Computed values

a (110) superlattice of perovskite SrTiO3 and BaZrO3 (3 and 1 cation planes in turn, stress-free, space group Pmc21, pseudocubic axes a ≤ b, single domain at 0 K and fixed strain) was studied in LDA (remark: the same calculation in r2SCAN+rVV10 missed its lab check; the cell is polar, so this may be a frozen ferroelectric's response; its symmetry isn't settled; omits the quantum motion that keeps real SrTiO3 non-polar), where its finite-field dielectric constant along the stacking direction between ±1 MV/cm equals 82.5, its P(1 MV/cm) − P(0) normal to the layers equals 7.22 μC cm⁻² and its energy storage density at 1 MV/cm perpendicular to the layers equals 3.57 J/cm³.

Within B2GP-PLYP-D3(BJ)//ωB97X-D3(BJ), dissociative ionization of gas-phase OsOF4 by electron impact to give OsF4⁺ + O + 2e⁻ (remark: not checked against measurements; a ground state's spin is unsure) is found to have a 0 K thermochemical threshold energy of 16.22 eV.

IrAl(110) (CsCl structure) capped with a thin layer of melt-quenched Ru (layer of 32 atoms per nm², mean of 2 samples, 101 Å² surface cell) was studied in PBEsol+SOC + Boltzmann transport (remark: the same calculation in r2SCAN missed its lab check on pure metals; a learned potential made the layer; so thin a layer can crystallize, which makes the result depend on the cell; a wider cell would probably scatter more), where its surface diffuseness 1 − p (0 = fully specular) equals 0.245, its surface-scattering contribution to the resistivity–thickness product per surface, thick-film limit, averaged over current directions equals 10.65 μΩ cm nm, its dρ/d(1/t) per surface in the thick-film limit, J ∥ [001] equals 3.98 μΩ cm nm and its dρ/d(1/t) per surface in the thick-film limit, J ∥ [1-10] equals 17.14 μΩ cm nm.

gamma''-NbNi3 [I4/mmm] (r2SCAN structure) was studied in PBEsol + Boltzmann transport with a constant mean free path (remark: the same calculation in r2SCAN missed its lab check), where its ordinary R_H (B ∥ a, B → 0, 295 K) equals 0.998 ×10⁻¹⁰ m³/C, its ordinary part of the weak-field Hall coefficient at 295 K for H//c (R_H < 0 if electron-like) equals 0.737 ×10⁻¹⁰ m³/C and its orientation-averaged normal Hall coefficient at 295 K (low field, negative for n-type conduction) equals 0.911 ×10⁻¹⁰ m³/C.

Within r²SCAN, the H-Be pair (H_{i}–Be_{C}) in cubic C [Fd-3m] (charge -1, Cs symmetry, atom: the defect's Be, with 1 H and 4 C as neighbours) is found to have an on-site force constant along the stiffest axis (all other atoms fixed) of 41.9 eV/Å², a self-force constant along the middle principal axis with the rest of the lattice frozen of 40.3 eV/Å² and an on-site force constant along the softest direction (all other atoms fixed) of 15.8 eV/Å².

The reaction SiHCl3(g) → SiCl3* + H* (dissociative adsorption; SiCl3 goes to the Ge atom and H to the Si atom) at neighbouring atoms of two dimers in one row (bare Si and bare Ge) on clean Si(001)-(2×1) surface (2.36 nm² cell) was studied in r2SCAN+rVV10, where its TS distance between the Si and Ge atoms that become bonded equals 2.81 Å, its TS distance between the H and Si atoms that become bonded equals 1.88 Å, its transition-state interatomic distance of the Si–H bond broken in the reaction equals 1.60 Å and its lower bound on the imaginary frequency of the transition state equals 86 cm⁻¹.

Within r2SCAN+rVV10 on rescaled r2SCAN geometries, the H–vacancy complex in cubic Ir [Fm-3m] (H next to 3 Ir, including the vacancy's formation, H taken from H2 gas) (remark: not checked against measurements) is found to have a solution energy without ZPE correction of 1.83 eV and a solution energy including r2SCAN zero-point energy of 1.87 eV.

Intact adsorbed RuO4 on a-Si3N4 with 4.3 NH2 sites and 4.3 NH sites per nm² of surface (coverage 0.86 per nm²) was studied in r2SCAN on r2SCAN+rVV10 geometries (remark: one small patch, and a learned potential made the glass; the surface is metastable, as it has a lower form; a bond of the surface opens), where its vacuum level with the adsorbate relative to that of the adsorbate-free surface equals 1.33 eV.

Within r²SCAN, an ordered alloy with B on 1 of 8 Ga sites in GaAs [F-43m] (neutral Ga7BAs8 cell of symmetry F-43m, in shear on (111) along [11-2], other stresses relaxed) is found to have a strain perpendicular to the slip plane at a shear strain of 21% of 0.2 %, a strain perpendicular to the slip plane at a shear strain of 24.5% of 0.2 %, a strain perpendicular to the slip plane at a shear strain of 28% of 0.0 %, a strain perpendicular to the slip plane at a shear strain of 31.5% of -0.2 %, a strain perpendicular to the slip plane at a shear strain of 35% of -0.5 % and a strain perpendicular to the slip plane at a shear strain of 38.5% of -0.8 %.

the gas-phase electron-impact dissociative ionization Mg(CF3)2 + e⁻ → CF3⁺ + Mg(CF3) + 2e⁻ was studied in r2SCAN-D4//ωB97X-D3(BJ) (remark: not checked against measurements), where its 0 K thermochemical threshold energy equals 11.57 eV.

Within HSE, interstitial B in HfSiO4 [I41/amd] (in the lowest form on its migration path) (remark: a rival form or path lies close; not checked against measurements) is found to have a P_min (q = -1, E_F at VBM), lowest principal value of the elastic dipole tensor P_ij (P > 0 for expansion) of 8.3 eV, an intermediate principal value of the elastic dipole tensor (positive = expansive) for charge state -1, Fermi level at the VBM of 20.7 eV and a highest elastic dipole principal value for the defect with charge -1, Fermi level at the top of the valence band (expansion positive) of 31.3 eV.

Within ωB97X-D3(BJ), gaseous ZrClI⁺ (doublet, cation of: chloroiodozirconium) is found to have a Zr Hirshfeld charge of 0.94 e, a Cl Hirshfeld charge of -0.04 e, an I Hirshfeld charge of 0.10 e, an integrated spin density on the Zr atom (Hirshfeld partitioning) of 0.99, an integrated spin density on the Cl atom (Hirshfeld partitioning) of 0.01 and an integrated spin density on the I atom (Hirshfeld partitioning) of 0.00.

Within B2GP-PLYP-D3(BJ)//ωB97X-D3(BJ), WHCl5 → WCl5 + H (gas phase) (remark: not checked against measurements) is found to have a BDE(0 K) of 1.33 eV.

Within r2SCAN ΔSCF, an O atom (neighbours Ga at 1.84 Å (which has 4 O), Ga at 1.87 Å (5 O), Zn at 2.08 Å (4 O), Zn at 2.17 Å (5 O); 2.47 Å from the defect) at an O vacancy (charge +2; the missing O was bonded to 3 Ga; nearest metals Ga at 2.4 Å, Ga at 2.5 Å, Ga at 2.6 Å, Ga at 2.8 Å and Zn at 3.0 Å) in amorphous Ga-Zn-O with Ga:Zn = 2:1 (remark: not checked against measurements; a learned potential made the glass; includes a lasting rearrangement of the glass; without the cell's charged background, about 0.2 eV higher per unit of positive charge) is found to have a ΔE_B(O 1s) with respect to the pristine-film O average of 0.01 eV.

Within HSE06 on r2SCAN+rVV10 geometries, Y in place of Al at the 180° domain wall on (10-10) in wurtzite AlN (the zigzag inversion boundary IDB*, at -2% biaxial strain across the polar axis, charge 0, one defect per 92 Å² of wall) (remark: not checked against measurements) is found to have a defect binding energy at the domain wall, where positive values favor binding of 0.043 eV and an absolute domain-to-domain energy difference of the defect of 0.000 eV.

Within scalar-relativistic r2SCAN, an isolated system of one neutral potassium atom and one neutral bismuth atom (lowest electronic state found, relative to the separate atoms) (remark: not checked against measurements) is found to have a potential energy of interaction with the atoms 0.3 Å apart of 9062.4 eV, a potential energy of interaction with the atoms 0.35 Å apart of 6114.9 eV, a potential energy of interaction with the atoms 0.4 Å apart of 4236.0 eV, a potential energy of interaction with the atoms 0.45 Å apart of 3012.9 eV, a potential energy of interaction with the atoms 0.5 Å apart of 2207.2 eV and a potential energy of interaction with the atoms 0.6 Å apart of 1266.6 eV.

Ru replacing Si at the (131) twin boundary in C54-phase TiSi2 (substituting for Si 1.8 Å from the boundary plane, one solute atom per 0.73 nm², with a the shortest axis and c the longest) was studied in r²SCAN (remark: not checked against measurements), where its ΔE_seg from a substitutional site in bulk TiSi2 (negative = attractive) equals -0.45 eV.

Substitutional Sc on the Ag site at the (111) intrinsic stacking fault in cubic Ag [Fm-3m] was studied in r2SCAN (VASP), where its V_rel (far from the fault) equals 3.8 Å³.

Within optB88-vdW on rev-vdW-DF2 geometries, an ordered monolayer of the phosphonic acid C11H25O4P (R-PO(OH)2 → RPO3H* + ½ H2, R = 11-hydroxyundecyl) on bare W(110) (4.72 molecules per nm², 1 per cell) (remark: not checked against measurements) is found to have a monolayer formation energy per molecule from the uncoated substrate and the vapor (negative values favorable) of -4.25 eV.

Within r2SCAN with HSE06 band edges, a B substitutional on O in wurtzite BeO (with the pure elements as reservoirs) (remark: not checked against measurements) is found to have an E_form (E_F at midgap) of 12.38 eV and a preferred defect charge q with the electron chemical potential at mid-gap of 0.00 e.

Within r2SCAN-D4/SMD//B3LYP-D4, the oxidative reaction of the HO2⁻ ion with the Ge–Ge linkage of GeHF2–GeH3 (a molecular model of germanium) in aqueous medium (3 further explicit waters, etchant at 1 mol/L, multistep oxidation) (remark: this method missed its lab check; no saddle was found, so a constrained structure stands in for it; in ωB97M-V/SMD it lies below a neighboring minimum, so is no barrier from that side) is found to have an activation free energy from the separated reactants to the first transition state (Ge–O bond formation) at 25 °C of 18.9 kJ/mol.

the aqueous cleavage of the B-O bond of [B(OH)3-OH]⁻ by H2O2 (keeping its O-O bond) (3 further explicit waters, etchant at 1 mol/L, dissociative path) was studied in r2SCAN-D4/SMD//B3LYP-D4 (remark: this method missed its lab check), where its ΔG of the reactant complex vs. separated reactants (25 °C) equals -6.8 kJ/mol, its Gibbs energy of the first transition state relative to the separated reactants (B-O breaks and H transfer, 25 °C) equals 31.4 kJ/mol, its G_rel of the intermediate (bond cleaved without replacement, T = 25 °C, isolated reactants as zero) equals -8.6 kJ/mol, its Gibbs free energy change ΔG on going from the separated reactants to the second TS (B–O bond formation) at 25 °C equals 17.5 kJ/mol and its relative free energy of the product complex (PC) at 25 °C, with the sum of the isolated reactants set to zero equals -14.3 kJ/mol.

Within PBE0-D3(BJ), gaseous BCl2(hfac) (hfac: hexafluoroacetylacetonato) is found to have a permanent dipole moment of 4.44 D, a HOMO energy level of -8.51 eV, a calculated HOMO-LUMO separation of 4.37 eV, a zero-point vibrational energy of 198.3 kJ/mol, a S° at T = 298 K of 512 J/(mol K) and a harmonic wavenumber of the strongest infrared band of 1274 cm⁻¹.

Within harmonic transition-state theory on r2SCAN+rVV10//rev-vdW-DF2, the loss of one O atom from adsorbed CF3C(O)2CHC(O)CF2O to the Cu(111) surface, leaving CF2C(O)CHC(CF3)(O)O* and O* (remark: the same calculation in rev-vdW-DF2 missed its lab check on barriers) is found to have a decadic logarithm of the forward rate coefficient in s⁻¹ at 200 °C of -5.1, a decadic logarithm of the forward rate coefficient in s⁻¹ at 300 °C of -1.9, a decadic logarithm of the forward rate coefficient in s⁻¹ at 400 °C of 0.3 and a log10 of the backward rate constant in site⁻¹ s⁻¹ at 300 °C and unit coverages of 7.3.